With r²SCAN, we obtain for Tl2HgSnTe4 in I-42m a density of 7.58 g/cm³, an energy above the convex hull of competing phases of -5 meV atom⁻¹ and an E_coh of 2.42 eV/atom.
With r²SCAN, we obtain for NbPdSi in Pnma a calculated band gap E_g of 0.0 eV.